First-principles data

- Mo2SSe2Te [P3m1], neutral S vacancy, 24-atom cell, from the pure elements: SevenNet-0 (machine-learned potential) (remark: doubtful: it includes the strain energy of another functional's geometry) formation energy 2.9 eV
- MnP-type VS, (010) surface, film thickness 9.5 Å: r²SCAN surface energy 1.2 J/m²
- Cd2Zn4S2TeSe3 [C2, No. 5]: HSE06 calculated band gap 1.0 eV
- Ga4TeSe3 [P21/m, No. 11], neutral selenium on the gallium site (Se_Ga) (site 1 of 4), 32-atom host supercell, chemical potentials taken from the elemental phases: rVV10 formation energy 2.1 eV
- Sc2BiO2 [I4/mmm, No. 139], (101) surface, film thickness 7.0 Å: r2SCAN+D3(BJ)-ATM surface energy 1.1 J/m²
- Fr3HCl2 [P-3m1]: HSE06 calculated widest gap near the Fermi level 3.656 eV, calculated gap between filled and empty levels 3.656 eV
- Tl2CuAsO4 [P21, No. 4], neutral vacant thallium site (Va_Tl) (3-fold site), 32 atoms per supercell: r²SCAN calculated widest gap near the Fermi level 2.169 eV, calculated gap between filled and empty levels 0.035 eV
- Ta5Co [Cmmm]: PBEsol bulk modulus 217 GPa